Compound  Space group  Case  Method  Remark  Result
amorphous InGaZnO4 (cooled at 3 K/ps)  -  O atom (bonded to 2 In and 1 Zn; 3.43 Å from the defect) at interstitial H (charge +1; as a hydroxyl; nearest metals In at 2.6 Å, Zn at 2.6 Å, In at 2.6 Å, Ga at 2.7 Å and Zn at 2.9 Å)  HSE06 on r²SCAN geometries  such values missed their lab check; a learned potential made the glass; includes a lasting rearrangement of the glass  ¹⁷O C_Q 5.05 MHz
fcc iridium (100) surface with one adsorbed silicon atom per cell  -  surface area per cell: 118 Å²  PBEsol + SOC + Boltzmann transport  the same calculation in r2SCAN missed its lab check  non-specularity 1 − p of electron scattering (0 if specular) 0.441; resistivity size-effect coefficient per surface, Δρ × t, thick-film limit 3.39 μΩ cm nm; effective diffuse-scattering area per defect 20.3 Å²; resistivity-thickness product increment from surface defects, per unit areal density (1 nm⁻²), referenced to the clean surface 1.56 μΩ cm nm
gas-phase dissociative electron attachment e⁻ + GaMe2(OPh) → GaMe(OPh) + CH3⁻  -  -  ωB97M-V//ωB97X-D3(BJ)  not checked against measurements  thermochemical threshold at 0 K 3.19 eV
amorphous indium gallium zinc oxide with an atomic ratio of In:Ga:Zn = 1:1:4  -  O atom (bonded to 2 In and 2 Zn; 2.77 Å from the defect) at an O vacancy (charge 0; the missing O was bonded to 1 In, 1 Ga and 1 Zn; nearest metals Ga at 1.4 Å, In at 1.8 Å, Zn at 2.5 Å, In at 3.5 Å and In at 3.5 Å)  r²SCAN  such values missed their lab check; a learned potential made the glass  ¹⁷O C_Q 3.14 MHz; η (EFG) 0.68
dimerized silicon (100)-(2×1) with one Si–H bond per dimer atom  -  reaction Si-H* + SiHCl3 → Si-Cl* + SiH2Cl2 (ligand's swap with surface hydrogen), 1.18 nm² supercell  transition-state theory on HSE06-D3(BJ)//r²SCAN+rVV10 with a CCSD(T) cluster correction  not checked against measurements  log10 surface reaction rate constant (s⁻¹, from the adsorbed state, 300 °C) -3.5; log10 surface reaction rate constant (s⁻¹, from the adsorbed state, 400 °C) -1.1
Cu2GeS3  Imm2, orthorhombic  r2SCAN-optimized geometry with lattice parameters a < c < b  r²SCAN + SOC  its Fermi surface is small, so slight doping could change this greatly; it has a gap, or nearly one, in some functional, so may be no metal  mean Fermi velocity vF 2.29 ×10⁵ m/s
bare Ru(0001) vs. a-SiO2 (4.1 OH/nm²)  -  initial uptake of (2,4-dimethylpentadienyl)(ethylcyclopentadienyl)ruthenium after the inhibitor butylphosphonic acid (100 Pa; a layer with a one-molecule gap in each cell wherever it stays), precursor pressure of 10 Pa  transition-state theory on r²SCAN+rVV10 (no better than guessing on published processes)  this method missed its lab check on sticking probabilities; first steps on ideal surfaces, not a film's selectivity; one patch of a glass that a learned potential made; the slab has a lower form; this approach missed its lab check on selectivity; uptake on Ru(0001) is rough; uptake on SiO2 is rough  log10 of the ratio of the uptake rate on Ru(0001) to that on SiO2 at 150 °C -28.3; log10 of the ratio of the uptake rate on Ru(0001) to that on SiO2 at 250 °C -22.6
ZrCl4 adsorbed on the clean Si-Co-Si-terminated CoSi2(111) surface  -  not dissociated, surface concentration 0.91E14 cm-2  rev-vdW-DF2  not checked against measurements; at best metastable, as a reacted form is lower in r2SCAN+rVV10  adsorbate binding energy Eb (more negative = stronger binding) -0.99 eV